Calculations on interstitial copper near the interface between amorphous SiO2 and the underlying amorphous InGaZnO4 (z = 0.2 Å into a-InGaZnO4 (z = 0 at interface 2), nearest bonded atoms 4 O at q = +3 and 2 O at q = +1) with hybrid DFT (HSE06) (remark: one site in one model; the glass itself may hold the carrier; not converged with the cell's size) yield a defect level (+2/+1) above E_V of a-InGaZnO4 of 2.16 eV, a (+2/+1) charge transition level below the CBM of amorphous InGaZnO4 of 0.46 eV, a defect level (+2/+1) above E_V of a-SiO2 of 3.32 eV and a (+2/+1) charge transition level below the CBM of amorphous SiO2 of 4.15 eV.

With DFT (r2SCAN), we obtain for Sn_Ga with added F near the a-HfO2/a-InGaZnO4 interface (1.1 Å deep in a-InGaZnO4, measured from interface 1) (remark: one site in one model; a metastable level in HSE06; the glass itself may hold the carrier; includes a wider rearrangement of the stack; the same calculation in HSE06 missed its lab check) a defect level (+1/0) above E_V of a-InGaZnO4 of 0.77 eV.